When a neutral native Ta interstitial (Taᵢ) in trigonal HfTaSSe₃ in P3m1, No. 156 (24-site supercell) is calculated with r2SCAN+D3(BJ), the maximum host-atom displacement Δr_max is 0.405 Å.
We ran r2SCAN meta-GGA on a neutral native K interstitial (Kᵢ) in monoclinic potassium lutetium tungstate (24-site supercell) and found that its maximum host-atom displacement Δr_max is 0.579 Å.
When a neutral native Ba interstitial (Baᵢ) in orthorhombic BaCaPd₁₀ in Pmmm, No. 47 (24-site supercell) is calculated with r2SCAN meta-GGA, the maximum host-atom displacement Δr_max is 0.765 Å.
We ran r2SCAN+D3(BJ) on a neutral native S interstitial (Sᵢ) in trigonal In₂SeS in P3m1, No. 156 (36-site supercell) and found that its maximum host-atom displacement Δr_max is 0.840 Å.
We ran r2SCAN+rVV10 on a neutral native Se interstitial (Seᵢ) in trigonal TaW₃Se₅Te₃ in P3m1, No. 156 (48-site supercell) and found that its maximum host-atom displacement Δr_max is 0.524 Å.
When a neutral I interstitial in HgTl2SnI4 in C2/m (24-atom cell) is calculated with r2SCAN meta-GGA, the maximum host-atom displacement Δr_max is 3.655 Å.
When neutral interstitial C (Cᵢ) in monoclinic Rh₃IrGe₄ in Pm, No. 6 (32-site supercell) is calculated with r2SCAN meta-GGA, the maximum host-atom displacement Δr_max is 0.407 Å.
When a neutral native Te interstitial (Teᵢ) in trigonal Pd₂SbTe₃ in P3̄, No. 147 (36-site supercell) is calculated with r2SCAN meta-GGA, the maximum host-atom displacement Δr_max is 2.365 Å.
We ran GGA-PBEsol on a neutral native Ge interstitial (Geᵢ) in tetragonal Ca₂FeIr₄Ge₃ in P4̄m2, No. 115 (30-site supercell) (remark: not the ground state) and found that its maximum host-atom displacement Δr_max is 2.126 Å.
We ran r2SCAN meta-GGA on neutral interstitial H (Hᵢ) in orthorhombic MgTa₂N₄ in Cmcm, No. 63 (42-site supercell) and found that its maximum host-atom displacement Δr_max is 0.355 Å.
We ran r2SCAN meta-GGA on a neutral O interstitial in Sr2CoZnO2Se2 in Cm (32-atom cell) and found that its maximum host-atom displacement Δr_max is 0.558 Å.
We ran r2SCAN meta-GGA on a neutral O vacancy (V_O) (next to 1 Al) in rhombohedral MgLuAlO₄ in R3m, No. 160 (28-site supercell) and found that its maximum host-atom displacement Δr_max is 0.096 Å.
We ran r2SCAN meta-GGA on neutral interstitial B (Bᵢ) in tetragonal Mg₄Au₅Al in P4/mmm, No. 123 (40-site supercell) and found that its maximum host-atom displacement Δr_max is 0.417 Å.
When a neutral native Sn interstitial (Snᵢ) in orthorhombic AgCuIn₂Sn₂S₈ in Imm2, No. 44 (28-site supercell) is calculated with GGA-PBEsol, the maximum host-atom displacement Δr_max is 2.228 Å.
We ran r2SCAN meta-GGA on a neutral native Pt interstitial (Ptᵢ) in tetragonal SrZr₂Pt₂ in I4/mmm, No. 139 (25-site supercell) and found that its maximum host-atom displacement Δr_max is 0.464 Å.
We ran r2SCAN meta-GGA on a neutral vanadium vacancy (Vac_V) (15-fold site) in hexagonal V₅P₃ in P6₃/mcm, No. 193 (32-site supercell) and found that its maximum host-atom displacement Δr_max is 0.223 Å.
When neutral interstitial H (Hᵢ) in orthorhombic In₅Al in Cmmm, No. 65 (36-site supercell) is calculated with r2SCAN meta-GGA (remark: doubtful: the cells may differ in a second way, such as a distortion that only some of them made, so their differences needn't come from the stated change), the maximum host-atom displacement Δr_max is 1.056 Å.
We ran r2SCAN meta-GGA on a neutral native O interstitial (Oᵢ) in tetragonal Ba₆Bi₃O₂ in I4/mmm, No. 139 (33-site supercell) and found that its maximum host-atom displacement Δr_max is 0.427 Å.
We ran GGA-PBEsol on neutral interstitial N (Nᵢ) in cubic TaFe₄In in F4̄3m, No. 216 (24-site supercell) and found that its maximum host-atom displacement Δr_max is 0.349 Å.
We ran r2SCAN meta-GGA on a neutral Zr interstitial in Zr4As3 in I-43d (28-atom cell) and found that its maximum host-atom displacement Δr_max is 0.403 Å.
We ran r2SCAN+D3(BJ) on a neutral native S interstitial (Sᵢ) in hexagonal TaW₃S₂Se₆ in P6̄m2, No. 187 (48-site supercell) and found that its maximum host-atom displacement Δr_max is 1.522 Å.
We ran r2SCAN meta-GGA on a neutral Pt interstitial in Pt3Ag3Te8 in R-3m (28-atom cell) and found that its maximum host-atom displacement Δr_max is 2.401 Å.
When neutral interstitial H (Hᵢ) in tetragonal ScZn₂Ge in P4/mmm, No. 123 (32-site supercell) is calculated with r2SCAN meta-GGA, the maximum host-atom displacement Δr_max is 0.176 Å.
We ran r2SCAN meta-GGA on a neutral N interstitial in TaW2 in I4/mmm (27-atom cell) and found that its maximum host-atom displacement Δr_max is 0.281 Å.